* hexagonal Ru (No. 194), (11-20)[0001] shear loading, all other σ_ij = 0: r2SCAN G (small strain) 199 GPa
* hexagonal Zr (No. 194), (0001)[1-100] shear loading, all other σ_ij = 0: r2SCAN G (small strain) 34 GPa
* InN (P63mc), wurtzite structure, in shear on (10-10) along [-12-10], other stresses relaxed: r2SCAN G (small strain) 57 GPa
* cubic NaCl (No. 225), (001)[110] shear loading, all other σ_ij = 0: r2SCAN G (small strain) 14.5 GPa
* cubic BP (No. 216), (111)[1-10] shear loading, all other σ_ij = 0: r2SCAN G (small strain) 159 GPa
* hexagonal TiSi2 (No. 180), C40-type, sheared along [-12-1-3] on the (11-21) plane, remaining stresses relaxed to zero: r2SCAN G (small strain) 124 GPa
* orthorhombic NiAl3 (No. 62), cementite-type, c < a < b, (010) plane sheared toward [100], other stresses relaxed: r2SCAN G (small strain) 68 GPa